- HoD3-type thulium(III) hydride, n-type carriers: DFT-HSE06 Seebeck coefficient at 600 K and a carrier concentration of 1e+18 cm⁻³ -6 μV/K, Seebeck coefficient at 600 K and a carrier concentration of 1e+19 cm⁻³ -158 μV/K, Seebeck coefficient at 600 K and a carrier concentration of 1e+20 cm⁻³ -103 μV/K
- Mg3Nb2O8 (space group C2/m), n-type carriers: r2SCAN + SOC Seebeck coefficient at 300 K and a carrier concentration of 1e+18 cm⁻³ -699 μV/K, Seebeck coefficient at 300 K and a carrier concentration of 1e+19 cm⁻³ -501 μV/K, Seebeck coefficient at 300 K and a carrier concentration of 1e+20 cm⁻³ -310 μV/K, Seebeck coefficient at 300 K and a carrier concentration of 1e+21 cm⁻³ -151 μV/K